crystal, space group, case, functional, "product ρλ of resistivity and mean free path (constant mean free path, along a) [×10⁻¹⁶ Ω m²]", "product ρλ of resistivity and mean free path (constant mean free path, along b) [×10⁻¹⁶ Ω m²]", "product ρλ of resistivity and mean free path (constant mean free path, along c) [×10⁻¹⁶ Ω m²]", "product ρλ of resistivity and mean free path (constant mean free path, from the conductivity's mean over directions) [×10⁻¹⁶ Ω m²]"
yttrium platinum germanide (YPtGe2), #71, "r2SCAN-relaxed structure, a < b < c", r²SCAN, 18.6, 42.6, 23.9, 25.2